Calculated properties

Formula & Symmetry & Method & a-axis lattice constant [Å] & Unit-cell edge length c [Å] & Mass per unit volume [g/cm3] & Average distance from each atom to its closest neighbor [Å] & Average distance between Nb and its 6 nearest neighbours [Å] \\
\hline
NbMoS4 & P-6m2 & PBE+D3(BJ) & 3.226 & 11.98 & 4.877 & 2.433 & 2.451 \\